DFT results

| Formula | Case | Method | Remark | Result |
|---|---|---|---|---|
| surface reaction CH3OH(ads) → CH3O(ads) + H(ads) on Cp-covered Rh(211) (1.7 Cp nm⁻²) | slab cell with a surface area of 1.78 nm² | rev-vdW-DF2 | this method missed its lab check on clean surfaces' barriers; the search may have missed a lower arrangement of the layer; any barrier to entering the layer is left out | energy of the transition state relative to the gas-phase reactant -0.14 eV |
| Int2 (Si(OSiH3)2(OH)-OH + HF, Si–O cleavage, SiO2 cluster model, aq.) | 3 further explicit waters, etchant at 1 mol/L, associative path; at this point: adduct | B3LYP-D4/C-PCM | - | Si-O distance (bond to the leaving group) 1.675 Å; angle between the new bond and the bond to the leaving group 92 degrees |